## TlGaTeS (Fmmm, no. 69)
r2SCAN results
formation energy: -0.57 eV per atom

## Cs₂PbGe (I4₁cd, no. 110)
r2SCAN results
formation energy: -0.32 eV per atom

## MnSnGeO₅ (Pnma, no. 62)
r²SCAN+U results
formation energy: -1.93 eV per atom

## Zr4BeB7 (Cmm2)
r2SCAN results
formation energy: -0.97 eV per atom